First-principles data

1. NiGeO₃ (#148): derived from displacements and Berry phases for the dielectric response (r2SCAN) lowest polar transverse optical phonon frequency ω_TO 278 cm^-1
2. Ge₂SiS₆ (#15): AMSET without the carriers' screening of phonons (r2SCAN's bands fitted to HSE06's, with spin-orbit coupling) ratio of POP to total scattering rate for holes in the pristine crystal at T = 600 K 96 %, AMSET peak σS² along the most favorable axis divided by σS² along the least favorable axis at equal p-type doping and 600 K 7.8, p-type PF_max (AMSET, best axis, 600 K) 4.7 μW/(cm K²), p-type conductivity at p = 10¹⁹ cm⁻³ and 600 K (AMSET) 5 S/cm, μ_p from AMSET at 600 K and 10¹⁹ holes/cm³ 3 cm2/V·s
3. perovskite MnVO₃: r2SCAN+DMFT at 600 K with no U on the anions (remark: as a metal, which may be false) DMFT optical conductivity integrated up to 0.5 eV, normalized to the band-structure value 35 %, daylight transmittance of a 10 nm film of the metal from dynamical mean-field theory 70 %, solar absorptivity of the planar metal surface from dynamical mean-field theory 77 %, optical absorption coefficient α at λ = 633 nm (DMFT) 18.6 per μm, R(633 nm) from DMFT 20 %, paramagnetic band gap in the DMFT optical calculation 0.0 eV
4. Sc₄TiS₈ (#166): r2SCAN, Reuss's bound at 300 K r2SCAN Reuss-averaged bulk modulus at 300 K 56.7 GPa
5. Pr₅Bi₄Te (#87): r2SCAN reflectivity difference ΔR between polarisations at λ = 633 nm 0 points
6. Fe₅Ni₂ (#166): r2SCAN crystal density 8.19 g/cm³, energy relative to the most stable decomposition products 50 meV atom⁻¹, energy of cohesion 4.68 eV atom⁻¹, N(E_F) 0.80 per eV per atom
7. In5P3S3 (Cm): r2SCAN compression modulus 42 GPa
8. (112̄0) Cs₈NaAu₆ surface (#148): PBEsol surface formation energy 0.16 J/m²
9. Li₄F₃ (#166): r2SCAN+rVV10 crystal density 2.12 g/cm³, energy relative to the most stable decomposition products 56 meV atom⁻¹, energy of cohesion 3.99 eV atom⁻¹, N(E_F) 0.05 per eV per atom
10. LiLa₃Se₄ (#221): PBEsol net magnetization 0.00 μB per atom
11. C40 VSi2 (P6422): r2SCAN, from the optical spectrum plasma frequency of the Drude term 2.82 eV; vs experiment: plasma energy = 2.7 eV (optical)
12. NbCuGe (Pnma), (101) surface: r2SCAN surface formation energy 1.93 J/m²
13. TiNbCu (#129): r2SCAN mean atomic volume 15.5 Å³ per atom
14. Sc₂GeTe₄ (#12), temperature: 300: Boltzmann equation in PET-MAD, on a structure that the potential relaxed and DFT didn't isotropic average of the lattice thermal conductivity κ_l at 300 K from MLP-based BTE calculations 1.06 W/m·K, largest eigenvalue of the κ_l tensor at 300 K (MLIP + BTE) 1.26 W/m·K, smallest eigenvalue of κ_lat (ML potential, phonon BTE, T = 300 K) 0.90 W/m·K, ratio of maximum to minimum directional lattice thermal conductivity at 300 K from the Boltzmann transport equation with a machine learning interatomic potential 1.40, Tr(κ_L)/3 of the isotope-pure crystal at 300 K from the phonon Boltzmann equation with an ML interatomic potential 1.07 W/m·K, phonon ⟨Γ/ω⟩ at 300 K (MLIP, BTE) 4.24 %
15. Sr2CaLa2Zr3O12 (P1), (-112) surface: r2SCAN surface formation energy 1.25 J/m²
16. Ca5Ag3 (I4/mcm), (105) surface: r2SCAN (remark: perhaps lowered by a distortion) surface formation energy 0.64 J/m²
17. barite-type BaSeO₄: r2SCAN+rVV10 compression modulus 56 GPa
18. Tl₂SnO₃ (#62): HSE06 calculated electronic band gap 1.76 eV
19. MgNiGe (#62): r2SCAN, harmonic lowest optical phonon frequency ω_opt(Γ) in r2SCAN (< 0 if imaginary) 86 cm^-1, largest vibrational wavenumber at the Brillouin-zone centre (r2SCAN, LO shift omitted) 285 cm^-1, ω_min at cell-doubling q-points (r2SCAN, negative if imaginary) 56 cm^-1, largest-magnitude imaginary frequency in the r2SCAN phonon spectrum (shown as negative, 0 if none) 0 cm^-1, r²SCAN maximum phonon frequency ω_max 305 cm^-1, ⟨ω_ph⟩ (r2SCAN) 187 cm^-1
20. η-W₄Co₂C: r2SCAN intermediate-to-maximum principal plasma frequency ratio 1, solar absorptivity of a planar surface 40 %, visible light transmittance of a film 200 nm thick 0.00 %, LSPR quality factor −ε′/ε″ (λ = 555 nm) 0.00, 555 nm reflectivity 55 %, reflectivity difference ΔR between polarisations at λ = 555 nm 0 points
21. (310) SnGe₂O₆ surface (#15): r2SCAN+rVV10 (remark: perhaps lowered by a distortion) surface formation energy 1.17 J/m²
22. Bi2Se3 (R-3m), carriers: electrons, per-atom: 0.02: r2SCAN superconducting critical temperature T_c with 0.02 added electrons per atom in r2SCAN 0.0 K, T_c (anisotropic, r2SCAN, 0.02 e⁻/atom doping) 0.0 K, electron-phonon coupling strength calculated with r2SCAN for 0.02 added electrons per atom 0.19, r2SCAN logarithmically averaged phonon energy ħω_log with 0.02 added electrons per atom 8.2 meV
23. Mg14CdZnO16 (P4/mmm): AMSET without the carriers' screening of phonons (r2SCAN's bands fitted to HSE06's, with spin-orbit coupling) polar optical phonon (POP) fraction of intrinsic electron scattering at 900 K 99 %, AMSET n-type PF_best/PF_worst at 900 K and the optimal doping for the best axis 1.1, AMSET power factor at 900 K and optimal electron doping along the most favourable axis 2.0 μW/(cm K²), σ (AMSET, n_e = 10¹⁹ cm⁻³, T = 900 K) 16 S/cm, AMSET-calculated mobility at 900 K for an electron concentration of 10¹⁹ cm⁻³ 10 cm2/V·s
24. α-KNO₃ (#62): perturbation theory (r2SCAN) ion-clamped dielectric constant passed to AMSET 2.1
25. Ba₆IrO₂ (#15): Meep, on r2SCAN extinction ratio of the wire grid at 365 nm 9.0 dB, wire grid polarizer transmission (365 nm) 58 %
26. Nb₄InC₂ (#63): r2SCAN with the coupling to phonons Sommerfeld coefficient γ (r2SCAN, SOC-corrected where applicable) 11.92 mJ/(mol K²)
27. Li2SnSe3 (Cc), temperature: 300, mass of: Li, mass: 39.1: Boltzmann equation in r2SCAN, with Li's mass set to 39.1 share of κ_lat due to interband phonon tunnelling at 300 K (r2SCAN, Boltzmann equation, mass substitution on one element) 6.16 %, four-phonon scattering fraction for heat-carrying modes at 300 K from the Boltzmann transport equation with r2SCAN and an altered atomic mass for one element 14.5 %, phonon mean free path at 50% cumulative lattice thermal conductivity at 300 K (BTE, r2SCAN, one element's mass changed) 45.3 nm, lattice thermal conductivity along the a axis at 300 K from the Boltzmann transport equation in r2SCAN with the atomic mass of one element changed 1.88 W/m·K, r2SCAN lattice thermal conductivity κ_lat in the b direction at 300 K from the Boltzmann transport equation with one element's mass altered 1.73 W/m·K, r²SCAN Boltzmann transport lattice thermal conductivity κ_lat along c at 300 K with an artificial mass for one element 2.52 W/m·K
28. AgCdGaS₃ (#8): r2SCAN κ_ph,a (300 K, r2SCAN BTE) 1.24 W/m·K, r2SCAN lattice thermal conductivity κ_L in the b direction at 300 K from the phonon Boltzmann equation 1.96 W/m·K, κ_ph ∥ c (300 K, BTE, r2SCAN) 1.33 W/m·K, cutoff MFP giving half of the total lattice thermal conductivity at 300 K by the BTE with the r2SCAN meta-GGA 26.1 nm, isotopically pure average lattice thermal conductivity at 300 K (r2SCAN, BTE) 1.54 W/m·K, 4ph scattering rate Γ_4ph normalised by the total rate for heat-carrying modes at 300 K (BTE with r2SCAN force constants) 30.0 %
29. (110) Fe₁₄CoAl surface (#65): r2SCAN surface formation energy 2.56 J/m²
30. La3IrSn (Pnma): r2SCAN average interband ε_2 from 800 to 2500 nm 29.9, volume-normalized absorption cross-section of a small spherical particle in water, averaged over λ = 700–1350 nm 4.9 μm² per μm³, volume-normalized absorption cross-section of a small spherical particle in water, averaged over λ = 400–700 nm 16.1 μm² per μm³
31. ordered Hg₀.₅Cd₀.₂₅Zn₀.₂₅S (#82): r2SCAN+rVV10 E_form -0.53 eV atom⁻¹
32. Sr₂Bi₂Te₅ (#164): AMSET without the carriers' screening of phonons (r2SCAN's bands fitted to HSE06's, with spin-orbit coupling) polar optical phonon (POP) fraction of intrinsic electron scattering at 600 K 98 %, AMSET n-type PF_best/PF_worst at 600 K and the optimal doping for the best axis 77.1, AMSET power factor at 600 K and optimal electron doping along the most favourable axis 2.8 μW/(cm K²), σ (AMSET, n_e = 10¹⁹ cm⁻³, T = 600 K) 89 S/cm, AMSET-calculated mobility at 600 K for an electron concentration of 10¹⁹ cm⁻³ 52 cm2/V·s